First-principles data

| Formula | Functional | d(Al–Cl) at the transition state for the bond being cleaved [Å] | Transition-state imaginary-mode wavenumber with immobile slab atoms, sign dropped [cm-1] | q_Bader(ads) at the TS [e] | ZPE correction to the forward barrier [eV] |
|---|---|---|---|---|---|
| dissociation AlCl* → Al* + Cl* on Al/Ru-terminated RuAl(110) | rev-vdW-DF2 | 2.44 | 88 | 0.48 | -0.02 |
| reaction AlCpCl2* → AlCpCl* + Cl* on Al-terminated D023-ZrAl3(110) | rev-vdW-DF2 | 3.13 | 48 | -1.48 | -0.01 |
| reaction Al(EtCp)Cl* → Al(EtCp)* + Cl* on Al-terminated NiAl(100) | rev-vdW-DF2 | 3.09 | 78 | -3.35 | -0.02 |